Computed values

According to DFT-r2SCAN, NbPd6Ag [P4/mmm] has an elastic constant (C11) of 226 GPa, an elastic constant (C12) of 166 GPa, an elastic constant (C13) of 149 GPa, an elastic constant (C33) of 227 GPa, an elastic constant (C44) of 88.9 GPa and an elastic constant (C66) of 99.4 GPa.
At the r2SCAN+rVV10 level, C11H16NO5P [P21, #4] shows an elastic constant (C11) of 32.1 GPa, an elastic constant (C12) of 24.2 GPa, an elastic constant (C13) of 8.8 GPa, an elastic constant (C22) of 33.4 GPa, an elastic constant (C23) of 11.2 GPa and an elastic constant (C33) of 18.0 GPa.
At the DFT-r2SCAN level, CaSc5 [Cm] shows an elastic constant (C44) of 26.8 GPa, an elastic constant (C55) of 33.0 GPa, an elastic constant (C66) of 29.2 GPa, an elastic constant (C15) of -7.4 GPa, an elastic constant (C25) of 7.9 GPa and an elastic constant (C35) of 6.7 GPa.
According to DFT-r2SCAN, BaSrPd2As4 [Amm2, #38] has an elastic constant (C44) of 38.3 GPa, an elastic constant (C55) of 19.7 GPa and an elastic constant (C66) of 21.3 GPa.
At the r2SCAN+U level, BiMnF5 [C2/c] (remark: elastically unstable) shows an elastic constant (C11) of 102 GPa, an elastic constant (C12) of 4.2 GPa, an elastic constant (C13) of 68.2 GPa, an elastic constant (C22) of 86.8 GPa, an elastic constant (C23) of 37.4 GPa and an elastic constant (C33) of 161 GPa.
According to r2SCAN+U, BiMg2FeO6 [R3, #146] has an elastic constant (C15) of -6.4 GPa.
At the DFT-r2SCAN level, TlTaS3 [Pnma, #62] shows an elastic constant (C11) of 39.2 GPa, an elastic constant (C12) of 19.1 GPa, an elastic constant (C13) of 28.3 GPa, an elastic constant (C22) of 121 GPa, an elastic constant (C23) of 15.7 GPa and an elastic constant (C33) of 41.1 GPa.
At the r2SCAN+rVV10 level, silicon phosphide [R3m, #160] shows an elastic constant (C11) of 188 GPa, an elastic constant (C12) of 36.0 GPa, an elastic constant (C13) of 9.3 GPa, an elastic constant (C33) of 30.8 GPa, an elastic constant (C44) of 11.3 GPa and an elastic constant (C14) of 3.3 GPa.
At the DFT-r2SCAN level, Nb6PdSn [Cmmm, #65] shows an elastic constant (C44) of 51.5 GPa, an elastic constant (C55) of 89.9 GPa and an elastic constant (C66) of 85.2 GPa.
According to r2SCAN+U, CuMnTeO6 [P42nm, #102] has an elastic constant (C11) of 240 GPa, an elastic constant (C12) of 151 GPa, an elastic constant (C13) of 152 GPa, an elastic constant (C33) of 379 GPa, an elastic constant (C44) of 68.7 GPa and an elastic constant (C66) of 115 GPa.
At the DFT-r2SCAN level, Zr3TiMn8 [P1, #1] shows an elastic constant (C24) of -5.9 GPa, an elastic constant (C25) of -0.8 GPa, an elastic constant (C26) of -0.2 GPa, an elastic constant (C34) of 3.8 GPa, an elastic constant (C35) of 0.6 GPa and an elastic constant (C36) of 2.3 GPa.
According to DFT-r2SCAN, Ba2Mn2As2O [C2/m, #12] has an elastic constant (C11) of 126 GPa, an elastic constant (C12) of 22.2 GPa, an elastic constant (C13) of 33.3 GPa, an elastic constant (C22) of 108 GPa, an elastic constant (C23) of 36.1 GPa and an elastic constant (C33) of 77.2 GPa.
At the DFT-r2SCAN level, FeMo2S4 [C2/c, #15] shows an elastic constant (C46) of 17.3 GPa.
At the DFT-r2SCAN level, ScNbCo2 [P4/mmm, #123] shows an elastic constant (C11) of 228 GPa, an elastic constant (C12) of 104 GPa, an elastic constant (C13) of 86.5 GPa, an elastic constant (C33) of 241 GPa, an elastic constant (C44) of 75.5 GPa and an elastic constant (C66) of 74.8 GPa.
At the r2SCAN+rVV10 level, Hg3ZrS2Cl6 [P21/c, #14] shows an elastic constant (C44) of 12.1 GPa, an elastic constant (C55) of 12.3 GPa, an elastic constant (C66) of 15.4 GPa, an elastic constant (C15) of -4.3 GPa, an elastic constant (C25) of -8.3 GPa and an elastic constant (C35) of 2.1 GPa.
At the DFT-r2SCAN level, ScIn(BO3)2 [R-3] shows an elastic constant (C15) of 2.3 GPa.